Simulation summary

Crystal, Symmetry, Functional, Volume [Å3/atom]
Tl4Sc5, P63/mcm, r²SCAN+rVV10, 23